Calculated properties

TaO$_2$ (P2$_1$/c, #14), compare: mixture
functional: PBEsol against the same mixture
energy above the competing phase assemblage at the GGA-PBEsol level: 29 meV atom⁻¹